Simulation summary

Task: estimate the r²SCAN result for LaMg2InGe (I4mm).
Answer: 400–700 nm absorption cross section per volume of a sphere in water in the small-particle limit 15 μm²/μm³ and 700–1350 nm absorption cross section per volume of a sphere in water in the small-particle limit 6.6 μm²/μm³

Task: estimate the r²SCAN result for Ba2RhIn (Amm2).
Answer: 400–700 nm absorption cross section per volume of a sphere in water in the small-particle limit 24 μm²/μm³ and 700–1350 nm absorption cross section per volume of a sphere in water in the small-particle limit 6.5 μm²/μm³

Task: estimate the r²SCAN result for divanadium nitride (Pbcn).
Answer: 400–700 nm absorption cross section per volume of a sphere in water in the small-particle limit 12 μm²/μm³ and 700–1350 nm absorption cross section per volume of a sphere in water in the small-particle limit 4.0 μm²/μm³

Q: What does r²SCAN give for Yb2Pt2Pb (P4/mbm)?
A: The 400–700 nm absorption cross section per volume of a sphere in water in the small-particle limit is 17 μm²/μm³ and the 700–1350 nm absorption cross section per volume of a sphere in water in the small-particle limit is 5.2 μm²/μm³.

Task: estimate the r²SCAN result for SrIn2Sn6 (Cmmm).
Answer: 400–700 nm absorption cross section per volume of a sphere in water in the small-particle limit 8.6 μm²/μm³ and 700–1350 nm absorption cross section per volume of a sphere in water in the small-particle limit 1.9 μm²/μm³

Q: What does r²SCAN give for La3AlGe (Fmmm)?
A: The 400–700 nm absorption cross section per volume of a sphere in water in the small-particle limit is 15 μm²/μm³ and the 700–1350 nm absorption cross section per volume of a sphere in water in the small-particle limit is 4.6 μm²/μm³.

Q: What does r²SCAN give for NbCuGe (I4/mmm)?
A: The 400–700 nm absorption cross section per volume of a sphere in water in the small-particle limit is 13 μm²/μm³ and the 700–1350 nm absorption cross section per volume of a sphere in water in the small-particle limit is 4.8 μm²/μm³.

Q: What does r²SCAN give for SrAl3Ge (I4mm)?
A: The 400–700 nm absorption cross section per volume of a sphere in water in the small-particle limit is 12 μm²/μm³ and the 700–1350 nm absorption cross section per volume of a sphere in water in the small-particle limit is 4.8 μm²/μm³.

Q: What does r²SCAN give for La2Ir4Ga3Al (P-4m2)?
A: The 400–700 nm absorption cross section per volume of a sphere in water in the small-particle limit is 13 μm²/μm³ and the 700–1350 nm absorption cross section per volume of a sphere in water in the small-particle limit is 5.2 μm²/μm³.

Q: What does r²SCAN give for Sr2Pd4CuP3 (P-4m2)?
A: The 400–700 nm absorption cross section per volume of a sphere in water in the small-particle limit is 26 μm²/μm³ and the 700–1350 nm absorption cross section per volume of a sphere in water in the small-particle limit is 9.4 μm²/μm³.

Q: What does r²SCAN give for Y3MgAg2 (P4/mmm)?
A: The 400–700 nm absorption cross section per volume of a sphere in water in the small-particle limit is 28 μm²/μm³ and the 700–1350 nm absorption cross section per volume of a sphere in water in the small-particle limit is 8.1 μm²/μm³.

Q: What does r²SCAN give for ThRu3Si2 (P6/mmm)?
A: The 400–700 nm absorption cross section per volume of a sphere in water in the small-particle limit is 15 μm²/μm³ and the 700–1350 nm absorption cross section per volume of a sphere in water in the small-particle limit is 4.5 μm²/μm³.

Task: estimate the r²SCAN result for Pd4Zn8In (Pmm2).
Answer: 400–700 nm absorption cross section per volume of a sphere in water in the small-particle limit 20 μm²/μm³ and 700–1350 nm absorption cross section per volume of a sphere in water in the small-particle limit 3.7 μm²/μm³

Task: estimate the r²SCAN result for Ba2Au3GaSn4 (P-4m2).
Answer: 400–700 nm absorption cross section per volume of a sphere in water in the small-particle limit 17 μm²/μm³ and 700–1350 nm absorption cross section per volume of a sphere in water in the small-particle limit 6.5 μm²/μm³

Task: estimate the r²SCAN result for Ta6MoMn5 (Cmmm).
Answer: 400–700 nm absorption cross section per volume of a sphere in water in the small-particle limit 7.1 μm²/μm³ and 700–1350 nm absorption cross section per volume of a sphere in water in the small-particle limit 2.8 μm²/μm³

Q: What does r²SCAN+rVV10 give for Sr3Bi2O (Cmcm)?
A: The 400–700 nm absorption cross section per volume of a sphere in water in the small-particle limit is 22 μm²/μm³ and the 700–1350 nm absorption cross section per volume of a sphere in water in the small-particle limit is 12 μm²/μm³.

Q: What does r²SCAN give for NdZnTl (P6_3/mmc)?
A: The 400–700 nm absorption cross section per volume of a sphere in water in the small-particle limit is 16 μm²/μm³ and the 700–1350 nm absorption cross section per volume of a sphere in water in the small-particle limit is 5.7 μm²/μm³.

Task: estimate the r²SCAN result for Mg2Ga2Sn (P4/mbm).
Answer: 400–700 nm absorption cross section per volume of a sphere in water in the small-particle limit 9.7 μm²/μm³ and 700–1350 nm absorption cross section per volume of a sphere in water in the small-particle limit 0.93 μm²/μm³

Task: estimate the r²SCAN result for AgTi4S8 (C2/m).
Answer: 400–700 nm absorption cross section per volume of a sphere in water in the small-particle limit 15 μm²/μm³ and 700–1350 nm absorption cross section per volume of a sphere in water in the small-particle limit 5.0 μm²/μm³

Q: What does r²SCAN give for Hf2Ru3Ga2 (C2/m)?
A: The 400–700 nm absorption cross section per volume of a sphere in water in the small-particle limit is 9.6 μm²/μm³ and the 700–1350 nm absorption cross section per volume of a sphere in water in the small-particle limit is 4.9 μm²/μm³.

Task: estimate the r²SCAN result for CaNi2Zn3 (P6/mmm).
Answer: 400–700 nm absorption cross section per volume of a sphere in water in the small-particle limit 22 μm²/μm³ and 700–1350 nm absorption cross section per volume of a sphere in water in the small-particle limit 5.5 μm²/μm³

Task: estimate the r²SCAN result for Ta2Rh3Zn (P-3m1).
Answer: 400–700 nm absorption cross section per volume of a sphere in water in the small-particle limit 11 μm²/μm³ and 700–1350 nm absorption cross section per volume of a sphere in water in the small-particle limit 5.0 μm²/μm³

Task: estimate the r²SCAN result for skutterudite NdRu4Sb12.
Answer: 400–700 nm absorption cross section per volume of a sphere in water in the small-particle limit 7.4 μm²/μm³ and 700–1350 nm absorption cross section per volume of a sphere in water in the small-particle limit 2.5 μm²/μm³

Q: What does r²SCAN give for ScZrRu2 (Fm-3m)?
A: The 400–700 nm absorption cross section per volume of a sphere in water in the small-particle limit is 12 μm²/μm³ and the 700–1350 nm absorption cross section per volume of a sphere in water in the small-particle limit is 6.6 μm²/μm³.